Formula; Space group; Case; Functional; dNN(As–Ca) at q = -1 [Å]; Arsenic displacement from the lattice site in the -1 charge state [Å]; dNN(As–Ca) at q = -2 [Å]; Arsenic displacement from the lattice site in the -2 charge state [Å]
CaF2; Fm-3m; As on F's site; HSE06; 2.60; 0.46; 2.59; 0.91